Calculated properties

Crystal  Case  Method  Remark  Electron affinity [eV]
Hf3TiS8  sheet  r2SCAN  -  5.63
BiOI  2D sheet  LDA  -  4.88
ScGeBiTe4  2D sheet  LDA  doubtful  5.00
Hf3TeSeS4  2D sheet  HSE06@PBE  -  4.57
UNI  2D sheet  PBEsol+U  -  3.88
PbFI  2D sheet  r2SCAN  -  4.14
As4S3Te3  2D sheet  PBEsol  doubtful  5.04
WMoO6  2D sheet, in-plane strain: -1%, biaxial  r2SCAN  doubtful  7.69
InCl3  2D sheet, constrained to the InBr3 lattice  PBEsol  -  4.68
GaB3N2P2  2D sheet, uniaxially strained in-plane by -2%, normal to a shortest lattice vector  r2SCAN  -  3.47
In3GaTe4  2D sheet, uniaxial strain of +1.5% parallel to the shortest primitive vector  PBEsol  -  4.13
WMoS3Se  2D sheet, uniaxially strained in-plane by -1%, normal to a shortest lattice vector  PBEsol  doubtful  4.16
NbSe2Cl2  2D sheet, uniaxially strained in-plane by -2%, normal to a shortest lattice vector  PBEsol  -  4.16
Sb4SSeTe4  sheet, -1% uniaxial strain along a shortest lattice vector  r2SCAN  doubtful  4.04
TiS2  sheet, +3% biaxial strain in its plane  LDA  -  5.90
WMo2S6  2D sheet  TASK  -  4.13